Simulation summary

Q: What does LDA give for the I_Se defect in monoclinic Ge₂S₃Se in Cm (1 in 6) (remark: doubtful: it includes the strain energy of another functional's geometry)?
A: The substitution energy is 0.38 eV.